Computed values

* MgFe(SeO<sub>4</sub>)<sub>2</sub> (space group I-4m2): r2SCAN+U u<sub>rms</sub>,∥c(Mg, 298 K) 0.103 Å, r.m.s. amplitude of thermal vibration of Mg transverse to the c-axis at T = 298 K 0.114 Å, u<sub>rms</sub>,∥c(Fe, 298 K) 0.091 Å, r.m.s. amplitude of thermal vibration of Fe transverse to the c-axis at T = 298 K 0.098 Å, u<sub>rms</sub>,∥c(Se, 298 K) 0.077 Å, r.m.s. amplitude of thermal vibration of Se transverse to the c-axis at T = 298 K 0.089 Å
* Rb<sub>2</sub>NaCo(CN)<sub>6</sub> (space group P2<sub>1</sub>/c): DFT-r2SCAN rms displacement of Rb along the a axis at 298 K 0.188 Å, Rb rms displacement from equilibrium along b, ⟨u_b²⟩^(1/2), at 298 K 0.171 Å, u<sub>rms</sub>,∥c(Rb, 298 K) 0.198 Å, rms displacement of Na along the a axis at 298 K 0.151 Å, Na rms displacement from equilibrium along b, ⟨u_b²⟩^(1/2), at 298 K 0.144 Å, u<sub>rms</sub>,∥c(Na, 298 K) 0.146 Å
* Sr<sub>2</sub>Bi<sub>2</sub>O<sub>2</sub>Te<sub>3</sub> (space group C2/m): r2SCAN+rVV10 rms displacement of O along the a axis at 298 K 0.113 Å, O rms displacement from equilibrium along b, ⟨u_b²⟩^(1/2), at 298 K 0.107 Å, u<sub>rms</sub>,∥c(O, 298 K) 0.100 Å, rms displacement of Te along the a axis at 298 K 0.115 Å, Te rms displacement from equilibrium along b, ⟨u_b²⟩^(1/2), at 298 K 0.111 Å, u<sub>rms</sub>,∥c(Te, 298 K) 0.133 Å
* Ba<sub>3</sub>ZnON<sub>2</sub> (space group P4/mmm): DFT-r2SCAN u<sub>rms</sub>,∥c(Ba, 298 K) 0.097 Å, r.m.s. amplitude of thermal vibration of Ba transverse to the c-axis at T = 298 K 0.104 Å, u<sub>rms</sub>,∥c(Zn, 298 K) 0.103 Å, r.m.s. amplitude of thermal vibration of Zn transverse to the c-axis at T = 298 K 0.099 Å, u<sub>rms</sub>,∥c(O, 298 K) 0.104 Å, r.m.s. amplitude of thermal vibration of O transverse to the c-axis at T = 298 K 0.166 Å
* NiCr<sub>3</sub>S<sub>6</sub> (space group R-3): DFT-r2SCAN u<sub>rms</sub>,∥c(Ni, 298 K) 0.096 Å, r.m.s. amplitude of thermal vibration of Ni transverse to the c-axis at T = 298 K 0.100 Å, u<sub>rms</sub>,∥c(Cr, 298 K) 0.087 Å, r.m.s. amplitude of thermal vibration of Cr transverse to the c-axis at T = 298 K 0.078 Å, u<sub>rms</sub>,∥c(S, 298 K) 0.089 Å, r.m.s. amplitude of thermal vibration of S transverse to the c-axis at T = 298 K 0.079 Å
* MnTiO<sub>3</sub> (manganese(II) titanate) (space group Cmcm): r2SCAN+U rms displacement of Mn along the a axis at 298 K 0.089 Å, Mn rms displacement from equilibrium along b, ⟨u_b²⟩^(1/2), at 298 K 0.094 Å, u<sub>rms</sub>,∥c(Mn, 298 K) 0.094 Å, rms displacement of Ti along the a axis at 298 K 0.084 Å, Ti rms displacement from equilibrium along b, ⟨u_b²⟩^(1/2), at 298 K 0.090 Å, u<sub>rms</sub>,∥c(Ti, 298 K) 0.075 Å
* K<sub>2</sub>Mg<sub>2</sub>Si<sub>2</sub>O<sub>7</sub> (space group P-31m): DFT-r2SCAN u<sub>rms</sub>,∥c(K, 298 K) 0.090 Å, r.m.s. amplitude of thermal vibration of K transverse to the c-axis at T = 298 K 0.094 Å, u<sub>rms</sub>,∥c(Mg, 298 K) 0.074 Å, r.m.s. amplitude of thermal vibration of Mg transverse to the c-axis at T = 298 K 0.071 Å, u<sub>rms</sub>,∥c(Si, 298 K) 0.055 Å, r.m.s. amplitude of thermal vibration of Si transverse to the c-axis at T = 298 K 0.058 Å
* galenobismutite (PbBi<sub>2</sub>S<sub>4</sub>): r2SCAN+rVV10 rms displacement of S along the a axis at 298 K 0.119 Å, S rms displacement from equilibrium along b, ⟨u_b²⟩^(1/2), at 298 K 0.099 Å, u<sub>rms</sub>,∥c(S, 298 K) 0.106 Å
* monoclinic C4H3AgN2O (space group P21/c): r2SCAN+rVV10 rms displacement of H along the a axis at 298 K 0.201 Å, H rms displacement from equilibrium along b, ⟨u_b²⟩^(1/2), at 298 K 0.186 Å, u<sub>rms</sub>,∥c(H, 298 K) 0.178 Å
* YAlCO (space group P6<sub>3</sub>mc): DFT-r2SCAN u<sub>rms</sub>,∥c(Y, 298 K) 0.079 Å, r.m.s. amplitude of thermal vibration of Y transverse to the c-axis at T = 298 K 0.056 Å, u<sub>rms</sub>,∥c(Al, 298 K) 0.055 Å, r.m.s. amplitude of thermal vibration of Al transverse to the c-axis at T = 298 K 0.068 Å, u<sub>rms</sub>,∥c(C, 298 K) 0.073 Å, r.m.s. amplitude of thermal vibration of C transverse to the c-axis at T = 298 K 0.063 Å
* SrGaAlTe<sub>4</sub> (space group P4/nbm): r2SCAN+rVV10 u<sub>rms</sub>,∥c(Sr, 298 K) 0.149 Å, r.m.s. amplitude of thermal vibration of Sr transverse to the c-axis at T = 298 K 0.124 Å, u<sub>rms</sub>,∥c(Ga, 298 K) 0.098 Å, r.m.s. amplitude of thermal vibration of Ga transverse to the c-axis at T = 298 K 0.121 Å, u<sub>rms</sub>,∥c(Al, 298 K) 0.094 Å, r.m.s. amplitude of thermal vibration of Al transverse to the c-axis at T = 298 K 0.122 Å
* YNiSn (space group Pnma): DFT-r2SCAN rms displacement of Sn along the a axis at 298 K 0.087 Å, Sn rms displacement from equilibrium along b, ⟨u_b²⟩^(1/2), at 298 K 0.074 Å, u<sub>rms</sub>,∥c(Sn, 298 K) 0.079 Å
* Mg<sub>2</sub>CoCr<sub>3</sub>S<sub>8</sub> (space group R-3m): DFT-r2SCAN u<sub>rms</sub>,∥c(S, 298 K) 0.080 Å, r.m.s. amplitude of thermal vibration of S transverse to the c-axis at T = 298 K 0.083 Å
* Pt<sub>2</sub>AlCrO<sub>8</sub> (space group Immm): DFT-r2SCAN rms displacement of Pt along the a axis at 298 K 0.039 Å, Pt rms displacement from equilibrium along b, ⟨u_b²⟩^(1/2), at 298 K 0.048 Å, u<sub>rms</sub>,∥c(Pt, 298 K) 0.043 Å, rms displacement of Al along the a axis at 298 K 0.056 Å, Al rms displacement from equilibrium along b, ⟨u_b²⟩^(1/2), at 298 K 0.064 Å, u<sub>rms</sub>,∥c(Al, 298 K) 0.057 Å
* rhombohedral Sr6BiAl(BO3)6 (space group R-3): DFT-r2SCAN u<sub>rms</sub>,∥c(B, 298 K) 0.076 Å, r.m.s. amplitude of thermal vibration of B transverse to the c-axis at T = 298 K 0.080 Å, u<sub>rms</sub>,∥c(O, 298 K) 0.089 Å, r.m.s. amplitude of thermal vibration of O transverse to the c-axis at T = 298 K 0.098 Å
* Co2O(PO4) (space group C2/c): r2SCAN+U rms displacement of Co along the a axis at 298 K 0.066 Å, Co rms displacement from equilibrium along b, ⟨u_b²⟩^(1/2), at 298 K 0.065 Å, u<sub>rms</sub>,∥c(Co, 298 K) 0.075 Å, rms displacement of P along the a axis at 298 K 0.057 Å, P rms displacement from equilibrium along b, ⟨u_b²⟩^(1/2), at 298 K 0.056 Å, u<sub>rms</sub>,∥c(P, 298 K) 0.061 Å
* Mn<sub>2</sub>P<sub>2</sub>O<sub>7</sub> (manganous pyrophosphate) (space group P2<sub>1</sub>/c): r2SCAN+U rms displacement of O along the a axis at 298 K 0.105 Å, O rms displacement from equilibrium along b, ⟨u_b²⟩^(1/2), at 298 K 0.108 Å, u<sub>rms</sub>,∥c(O, 298 K) 0.108 Å
* CuGeAsSe (space group R3m): DFT-r2SCAN u<sub>rms</sub>,∥c(Cu, 298 K) 0.111 Å, r.m.s. amplitude of thermal vibration of Cu transverse to the c-axis at T = 298 K 0.122 Å, u<sub>rms</sub>,∥c(Ge, 298 K) 0.092 Å, r.m.s. amplitude of thermal vibration of Ge transverse to the c-axis at T = 298 K 0.091 Å, u<sub>rms</sub>,∥c(As, 298 K) 0.089 Å, r.m.s. amplitude of thermal vibration of As transverse to the c-axis at T = 298 K 0.091 Å
* Ba<sub>2</sub>La<sub>2</sub>Mn<sub>4</sub>O<sub>11</sub> (space group Cmmm): r2SCAN+U rms displacement of Ba along the a axis at 298 K 0.079 Å, Ba rms displacement from equilibrium along b, ⟨u_b²⟩^(1/2), at 298 K 0.081 Å, u<sub>rms</sub>,∥c(Ba, 298 K) 0.075 Å, rms displacement of La along the a axis at 298 K 0.069 Å, La rms displacement from equilibrium along b, ⟨u_b²⟩^(1/2), at 298 K 0.067 Å, u<sub>rms</sub>,∥c(La, 298 K) 0.064 Å
* Tm<sub>6</sub>ReO<sub>12</sub> (space group R-3): DFT-r2SCAN u<sub>rms</sub>,∥c(Tm, 298 K) 0.065 Å, r.m.s. amplitude of thermal vibration of Tm transverse to the c-axis at T = 298 K 0.068 Å, u<sub>rms</sub>,∥c(Re, 298 K) 0.055 Å, r.m.s. amplitude of thermal vibration of Re transverse to the c-axis at T = 298 K 0.055 Å, u<sub>rms</sub>,∥c(O, 298 K) 0.075 Å, r.m.s. amplitude of thermal vibration of O transverse to the c-axis at T = 298 K 0.084 Å
* YHf2F11 (space group Ibam): DFT-r2SCAN rms displacement of Y along the a axis at 298 K 0.068 Å, Y rms displacement from equilibrium along b, ⟨u_b²⟩^(1/2), at 298 K 0.065 Å, u<sub>rms</sub>,∥c(Y, 298 K) 0.065 Å, rms displacement of Hf along the a axis at 298 K 0.053 Å, Hf rms displacement from equilibrium along b, ⟨u_b²⟩^(1/2), at 298 K 0.056 Å, u<sub>rms</sub>,∥c(Hf, 298 K) 0.077 Å
* BaCuV2O7 (space group Pnma): DFT-r2SCAN rms displacement of V along the a axis at 298 K 0.091 Å, V rms displacement from equilibrium along b, ⟨u_b²⟩^(1/2), at 298 K 0.075 Å, u<sub>rms</sub>,∥c(V, 298 K) 0.070 Å, rms displacement of O along the a axis at 298 K 0.119 Å, O rms displacement from equilibrium along b, ⟨u_b²⟩^(1/2), at 298 K 0.108 Å, u<sub>rms</sub>,∥c(O, 298 K) 0.109 Å
* Sc<sub>2</sub>VTe<sub>4</sub> (space group Cm): r2SCAN+rVV10 rms displacement of Sc along the a axis at 298 K 0.094 Å, Sc rms displacement from equilibrium along b, ⟨u_b²⟩^(1/2), at 298 K 0.097 Å, u<sub>rms</sub>,∥c(Sc, 298 K) 0.100 Å, rms displacement of V along the a axis at 298 K 0.097 Å, V rms displacement from equilibrium along b, ⟨u_b²⟩^(1/2), at 298 K 0.101 Å, u<sub>rms</sub>,∥c(V, 298 K) 0.097 Å
* Y4N2SeS2 (space group C2/m): DFT-r2SCAN rms displacement of Se along the a axis at 298 K 0.084 Å, Se rms displacement from equilibrium along b, ⟨u_b²⟩^(1/2), at 298 K 0.074 Å, u<sub>rms</sub>,∥c(Se, 298 K) 0.071 Å, rms displacement of S along the a axis at 298 K 0.083 Å, S rms displacement from equilibrium along b, ⟨u_b²⟩^(1/2), at 298 K 0.077 Å, u<sub>rms</sub>,∥c(S, 298 K) 0.096 Å
* CaNiPd<sub>3</sub>O<sub>8</sub> (space group R-3m): r2SCAN+U u<sub>rms</sub>,∥c(Ca, 298 K) 0.091 Å, r.m.s. amplitude of thermal vibration of Ca transverse to the c-axis at T = 298 K 0.099 Å, u<sub>rms</sub>,∥c(Ni, 298 K) 0.106 Å, r.m.s. amplitude of thermal vibration of Ni transverse to the c-axis at T = 298 K 0.063 Å, u<sub>rms</sub>,∥c(Pd, 298 K) 0.094 Å, r.m.s. amplitude of thermal vibration of Pd transverse to the c-axis at T = 298 K 0.053 Å
* KPr(SO<sub>4</sub>)<sub>2</sub> (space group P-1): DFT-r2SCAN rms displacement of K along the a axis at 298 K 0.149 Å, K rms displacement from equilibrium along b, ⟨u_b²⟩^(1/2), at 298 K 0.107 Å, u<sub>rms</sub>,∥c(K, 298 K) 0.123 Å, rms displacement of Pr along the a axis at 298 K 0.092 Å, Pr rms displacement from equilibrium along b, ⟨u_b²⟩^(1/2), at 298 K 0.085 Å, u<sub>rms</sub>,∥c(Pr, 298 K) 0.088 Å
* inverse spinel nickel aluminum oxide (space group P4<sub>1</sub>22): r2SCAN+U u<sub>rms</sub>,∥c(Ni, 298 K) 0.058 Å, r.m.s. amplitude of thermal vibration of Ni transverse to the c-axis at T = 298 K 0.057 Å, u<sub>rms</sub>,∥c(Al, 298 K) 0.056 Å, r.m.s. amplitude of thermal vibration of Al transverse to the c-axis at T = 298 K 0.055 Å, u<sub>rms</sub>,∥c(O, 298 K) 0.062 Å, r.m.s. amplitude of thermal vibration of O transverse to the c-axis at T = 298 K 0.061 Å
* CaH<sub>2</sub>P<sub>4</sub>O<sub>12</sub> (space group P2<sub>1</sub>/c): DFT-r2SCAN rms displacement of Ca along the a axis at 298 K 0.104 Å, Ca rms displacement from equilibrium along b, ⟨u_b²⟩^(1/2), at 298 K 0.091 Å, u<sub>rms</sub>,∥c(Ca, 298 K) 0.098 Å, rms displacement of H along the a axis at 298 K 0.174 Å, H rms displacement from equilibrium along b, ⟨u_b²⟩^(1/2), at 298 K 0.154 Å, u<sub>rms</sub>,∥c(H, 298 K) 0.166 Å
* CuFe<sub>2</sub>(AsO<sub>4</sub>)<sub>2</sub>(OH)<sub>2</sub> (space group P-1): r2SCAN+U rms displacement of O along the a axis at 298 K 0.099 Å, O rms displacement from equilibrium along b, ⟨u_b²⟩^(1/2), at 298 K 0.095 Å, u<sub>rms</sub>,∥c(O, 298 K) 0.097 Å
* Ca2HfO4 (space group Pbam): DFT-r2SCAN rms displacement of O along the a axis at 298 K 0.073 Å, O rms displacement from equilibrium along b, ⟨u_b²⟩^(1/2), at 298 K 0.079 Å, u<sub>rms</sub>,∥c(O, 298 K) 0.071 Å
* Ba<sub>2</sub>Co(BO<sub>3</sub>)<sub>2</sub> (space group C2/m): r2SCAN+U rms displacement of Ba along the a axis at 298 K 0.078 Å, Ba rms displacement from equilibrium along b, ⟨u_b²⟩^(1/2), at 298 K 0.081 Å, u<sub>rms</sub>,∥c(Ba, 298 K) 0.105 Å, rms displacement of Co along the a axis at 298 K 0.091 Å, Co rms displacement from equilibrium along b, ⟨u_b²⟩^(1/2), at 298 K 0.073 Å, u<sub>rms</sub>,∥c(Co, 298 K) 0.087 Å
* LiFePO<sub>4</sub> (lithium ferrophosphate) (space group Pnma): r2SCAN+U rms displacement of Li along the a axis at 298 K 0.144 Å, Li rms displacement from equilibrium along b, ⟨u_b²⟩^(1/2), at 298 K 0.124 Å, u<sub>rms</sub>,∥c(Li, 298 K) 0.124 Å, rms displacement of Fe along the a axis at 298 K 0.075 Å, Fe rms displacement from equilibrium along b, ⟨u_b²⟩^(1/2), at 298 K 0.073 Å, u<sub>rms</sub>,∥c(Fe, 298 K) 0.080 Å